Calculated properties

| formula | space group | method | electron effective mass [m_0] |
|---|---|---|---|
| rhombohedral B5PAs3Sb | R3m | r2SCAN meta-GGA | 0.31 |